| compound | space group | functional | remark | result | expt. |
|---|---|---|---|---|---|
| ZrPt2Cu(001) surface | Pmmn, no. 59 | DFT-r2SCAN | on (001), O next to Zr, H to Pt and Zr | H2O dissociation barrier relative to the adsorbed molecule at the r2SCAN level 0.72 eV; dissociative adsorption barrier of gas-phase H2O (r2SCAN) 0.09 eV; r²SCAN co-adsorption energy of adjacent H2O fragments -0.77 eV; TS energy for H2O bond scission calculated with the r2SCAN meta-GGA 0.089 eV | - |
| Ba3Al2P4 | Pnma, no. 62 | r2SCAN, without spin-orbit coupling, over all directions | - | m_e* 1.05 m_0 | - |
| Ni16GaSn15O48 | R3, no. 146 | r2SCAN+U | - | formation energy from the elements -1.61 eV atom⁻¹ | - |
| zincblende boron phosphide | F-43m, no. 216 | DFT-r2SCAN | - | shear modulus 174 GPa; Young modulus 388 GPa | shear modulus = 136 GPa, Young's modulus = 324 GPa |
| ScHf2Sb(110) surface | I-4, no. 82 | DFT-r2SCAN | - | workfunction 3.21 eV | - |
| Li2BaS2 | P-3m1 | DD-RSH-CAM with spin-orbit coupling | - | calculated DD-RSH-CAM minimum direct gap minus fundamental gap 0.37 eV | - |
| Ti2GeSi3 | Pmmn | DFT-r2SCAN | - | ρ × λ 27.7 10⁻¹⁶ Ω m²; resistivity–mean free path product along the most favorable axis 20.5 10⁻¹⁶ Ω m²; (ρλ)_max (worst axis) 53.1 10⁻¹⁶ Ω m²; current spin polarisation (positive for majority spin) 0.00 % | - |
| Hf2ZrO(021) surface | Cc, no. 9 | the study of adsorption in HSE06+D4 (starting from r2SCAN's structures) | - | ΔE_H* (HSE06+D4) -1.53 eV | - |
| KNaTiO3 | C2/c | DFT-HSE06 | - | magnetic moment per atom 0.00 μ_B/atom | - |
| 4H-tin disulfide | - | HSE06+D3 | - | magnetic moment per atom 0.00 μ_B/atom | - |
| Ba5SnTa36O96 | C2, no. 5 | DFT-r2SCAN | - | volumetric mass density 8.11 g/cc; energy above the lowest-energy combination of other phases 7 meV/atom; cohesive energy 7.27 eV atom⁻¹ | - |
| Sc4SiS2 | Cmcm | DFT-r2SCAN | - | compression modulus 95 GPa | - |
| V2B3 | Cmcm | DFT-r2SCAN | - | elongation of the equilibrium crystal shape 1.08; ECS flatness 1.06; area-weighted mean surface energy from the Wulff construction 2.94 J/m2; formation energy of a 5-nanometer particle -0.647 eV atom⁻¹; equilibrium morphology sphericity 0.90 | - |
| 1T-titanium disulfide | - | r2SCAN+rVV10 | - | shear modulus 31 GPa; Young modulus 74 GPa | - |
| Sr2MgTi3O9 | P4/mmm, no. 123 | DFT-HSE06 | - | calculated E_g 3.38 eV | - |
| MgTa2N4 | Cmcm | the study of doping limits (r2SCAN, against HSE06's band edges) | - | n-type doping limit (E_CBM − E_F) -0.60 eV; p-type pinning energy relative to the VBM 1.42 eV | - |